DFT results

VIr<sub>3</sub> [Pm-3m], at 3 GPa; CHGNet 0.3.0 (machine-learned potential); frequency of the lowest Γ-point optical mode (negative values denote imaginary frequencies) 66.07 cm-1
ErPt<sub>5</sub> [P6/mmm]; MACE-MPA-0 (machine-learned potential); mean atomic volume 18.3 Å³/atom
CaPdZnGe [R3m]; r2SCAN+D3(BJ)-ATM; mean atomic volume 20.3 Å³/atom
Ga<sub>4</sub>Al<sub>3</sub>PAs<sub>6</sub> [R3m], -3% axial strain in the [0001] direction; MVS; calculated lowest direct band-gap energy E<sub>dir</sub> 2.046 eV
K2YRuO6 [Fm-3m]; PBEsol; N(E) within ~0.2 eV of E<sub>F</sub> 0.400 states/eV per atom; isotropic shear modulus μ (Hill approximation) 69.52 GPa; E<sub>VRH</sub> 176.9 GPa; C<sub>11</sub> 287.1 GPa; C<sub>12</sub> 50.80 GPa; C<sub>44</sub> 48.01 GPa
SnPtS<sub>3</sub>Se [Cm], +2% axial strain in the [001] direction; MS-PBEl; calculated electronic band gap 0.76 eV
pyrite-type plumbic oxide; CAM-B3LYP; calculated lowest direct band-gap energy E<sub>dir</sub> 2.431 eV; energy per atom referenced to the Pnnm structure 69.19 meV/atom
SrAgZn [P4/nmm]; r2SCAN; crystal density 5.592 g/cc; mean nearest-neighbor separation 2.900 Å; unit-cell parameter a 4.579 Å; c 7.390 Å; avg. NN distance at the Ag site (4 neighbors) 2.692 Å